First-principles data

At the LAK on r²SCAN geometries level, an O atom (bonded to 1 Ga and 2 Zn; 3.69 Å from the defect) at interstitial H (charge +1; as a hydroxyl; nearest metals Ga at 2.5 Å, Zn at 2.6 Å, In at 3.0 Å, Zn at 3.0 Å and Zn at 3.1 Å) in amorphous In-Ga-Zn oxide (In:Ga:Zn = 1:3:6) (remark: such values missed their lab check; a learned potential made the glass) shows a ¹⁷O quadrupole coupling C_Q (eQV_zz/h) of 3.17 MHz.

According to G0W0@ωB97X-D3(BJ)//ωB97X-D3(BJ), gaseous Mo(Me-amd)2 (name: bis(N,N'-dimethylacetamidinato)molybdenum) (remark: not checked against measurements) has a binding energy of occupied level 13 counted down from the HOMO, degenerate levels counted once of 11.2 eV, a binding energy of occupied level 14 counted down from the HOMO, degenerate levels counted once of 11.5 eV, a binding energy of occupied level 15 counted down from the HOMO, degenerate levels counted once of 11.6 eV, a binding energy of occupied level 16 counted down from the HOMO, degenerate levels counted once of 13.2 eV, a binding energy of occupied level 17 counted down from the HOMO, degenerate levels counted once of 13.7 eV and a binding energy of occupied level 18 counted down from the HOMO, degenerate levels counted once of 14.1 eV.

At the r²SCAN+rVV10 level, a surface Si atom (bonded to 3 N, and to C of the adsorbate; 0.2 Å below the adsorbate-free surface's top heavy atom; one of 3 alike) beside reacted SiMe4 (split into C4H9Si (on Si) and 3 × H (on N)) on bare (0001) β-Si3N4 (adsorbate coverage of 0.67 per nm²) (remark: the surface is metastable, as it has a lower form; other products may be lower) shows a shortest Si–N bond length of 1.70 Å, a Si-N bond length (max) of 1.82 Å and a Si(surface)-C(adsorbate) bond distance of 1.86 Å.

At the rev-vdW-DF2 level, the band of the rock of CH3 bonded to C (mixed with the C-C stretch of CH2 bonded to C and Si; wag of CH2 bonded to C and Si; one mode per cell) at the reacting site after the step O-H* + Si(nPr)Cl3 → O-Si(nPr)Cl2* + HCl on α-cristobalite SiO2(101) with 4.9 single silanols per nm² (1.6 nm² cell) (remark: such values missed their lab check in r2SCAN+rVV10; the product may have lower forms) shows a harmonic vibrational wavenumber ν̃ of 1051 1/cm.